B1 titanium(IV) carbide by r2SCAN meta-GGA -> Voigt-Reuss-Hill Poisson ratio ν_VRH 0.204, speed of sound (longitudinal, polycrystalline) 10.31 km/s, transverse sound velocity vt of the polycrystalline aggregate 6.283 km/s, elastic Debye temperature θD 953.6 K; vs measured: Poisson's ratio 0.19 (bulk value), longitudinal speed of sound 10.03 km/s (298 K), transverse speed of sound 6.1 km/s (ceramic, 96% dense, pulse-echo ultrasonic), Debye temperature 940 K (from elastic constants, per gram-atom basis, average or preferred value)
Au₂AsPSe₈ [P1, no. 1] by optB88-vdW -> average volume per atom 29.6 Å³/atom
titanium monoaluminide (TiAl) [Pmma, no. 51] by r2SCAN meta-GGA -> average volume per atom 16.0 Å³/atom
CaMgPb [Pnma, no. 62] by r2SCAN meta-GGA -> mass per unit volume 5.424 g cm⁻³, average nearest-neighbor distance 3.058 Å, unit-cell parameter a 7.932 Å, lattice parameter b 4.729 Å, lattice parameter c 8.865 Å, mean bond length between the Pb site and its 9 nearest neighbours 3.187 Å
LaAuSn [F4̄3m, no. 216] by PET-OMAD-S (machine-learned potential) -> VRH shear modulus G 21.17 GPa, E_VRH 57.98 GPa, elastic stiffness constant C11 113.0 GPa, elastic stiffness constant C12 54.30 GPa, elastic stiffness constant C44 16.97 GPa, Voigt-Reuss-Hill Poisson ratio ν_VRH 0.369
Zr₂PdSb₃ [P4̄m2, no. 115] by r2SCAN meta-GGA -> lowest ω_opt(Γ) (< 0 if imaginary) 60.67 cm^-1
ZrPd₃ [I4/mmm, no. 139] by DFT (PBEsol) -> elastic Debye temperature θD 359.2 K
Ba₃Fe₂PbO₉ [P3̄m1, no. 164] by PET-OMat-S (machine-learned potential) (remark: not the ground state) -> VRH shear modulus G 66.41 GPa, E_VRH 164.6 GPa, elastic stiffness constant C11 196.2 GPa, elastic stiffness constant C12 61.97 GPa, elastic stiffness constant C13 58.37 GPa, elastic stiffness constant C33 198.0 GPa